## complex of hydrogen with silicon-site phosphorus close to where SiO₂ meets (001)-oriented Si, at a depth of 7.8 Å in the Si from interface 1
HSE06 results
remark: one site in one model; the passivant doesn't stay bonded at the defect; not checked against measurements
hydrogen binding energy at εF = ε_VBM(Si), taking interstitial H at a depth of 7.1 Å in Si as the reference (positive when binding is favourable): -0.39 eV
energy released on capture of an interstitial H atom from 7.1 Å inside the Si with the Fermi level midway between the VBM and CBM of Si: 0.24 eV
hydrogen binding energy relative to its interstitial position 7.1 Å into the silicon (Fermi energy at the conduction-band minimum of Si, positive if favourable): 0.70 eV